- gas-phase reaction Al(CH3CH(CH2)CH3)F2 → Al(CH3)F2 + CH3CHCH2: ωB97M(2)//PBE0-D3(BJ) (remark: the same calculation in ωB97M-V missed its lab check) Δ_rH(298 K) 81.0 kJ mol⁻¹
- the gas-phase reaction Al(CH3CH(CH2)CH3)Br2 → AlBr2 + CH3CH(CH2)CH3: RPBE//PBE0-D3(BJ) (remark: not checked against measurements) Δ_rH(298 K) 270.1 kJ mol⁻¹
- gas-phase reaction Sc(OEt)3 + H2O → Sc(OH)(OEt)2 + EtOH: ωB97M(2)//PBE0-D3(BJ) (remark: not checked against measurements) ΔH_rxn at 298 K 9.0 kJ mol⁻¹
- gas-phase reaction BH2OC(CF3)(CHC(CF3)(O)) → BOC(CF3)(CHC(CF3)(O)) + H2: RPBE//PBE0-D3(BJ) (remark: not checked against measurements) Δ_rH(298 K) 191.0 kJ mol⁻¹